BeCu₂SiTeSe₃ in P1 by BEEF-vdW → me* 0.28 m₀
ordered Nb₃In₀.₂₅Al₀.₇₅ in Pmmm by vdW-DF-C09 → average DOS within approximately ±0.4 eV of the Fermi level 1.211 states/eV per atom
Na₂CoF₂Cl₂ in C2/m, AFM ↑↓↑↓ by PBEsol → magnetic moment 0.00 Bohr magnetons per atom
Mg₆MnAs₂ in P6̄2m, P6̄2m ordered phase, 50% dissimilar pairs by HSE06 → magnetic moment 0.47 Bohr magnetons per atom
VGaF₃ in Pm3̄m, +2% (001) biaxial strain, out-of-plane dimension fixed by HSE06 → magnetic moment 0.00 Bohr magnetons per atom
L12 TiPt₃, uniaxially strained by -3% along [110], zero transverse strain by WC → R(589 nm) 60.95 %, index of refraction n for 589 nm light 5.385, extinction coefficient κ (λ = 589 nm) 3.793, index of refraction n for 193 nm light 1.298, extinction coefficient κ (λ = 193 nm) 1.911
ordered Ga₀.₈₇₅Al₀.₁₂₅N in Cm, external pressure of 8 GPa by HSE06@PBE → computed Eg 3.72 eV
Al5B2P2As5 in R3m, +2% biaxial strain in the (0001) plane by vdW-DF-C09 → computed Eg 0.40 eV